First-principles data

Formula; Case; Theory; Remark; Result
a-HfO₂ slab with 6.7 surface OH per nm²; "reaction O-H* + Hf(NMe2)4 → O-Hf(NMe2)3* + HNMe2 (Hf(NMe2)4 = tetrakis(dimethylamido)hafnium) at a full inhibitor layer of HCOOH (bound by HCOOH + OH* → CHO2* + H2O; 6.7 per nm²), less one molecule per cell,, 1.19 nm² cell"; ωB97M-V//r2SCAN+rVV10; "not checked against measurements; a lower path may exist; an unconfirmed saddle; one patch of a glass that a learned potential made; other bonds change too; the inhibitors move aside, over an unknown barrier"; "transition-state energy (relative to the separated reactants) -1.19 eV; activation barrier (from the adsorbed state) 0.18 eV"
bare (0001) face of ruthenium; "reaction Rh(acac)3 → C15H20O6Rh* + H* (by C-H scission; Rh(acac)3 = tris(acetylacetonato)rhodium), 1.57 nm² cell"; r2SCAN+rVV10; this method missed its lab check on barriers; transition-state energy (relative to the separated reactants) -3.44 eV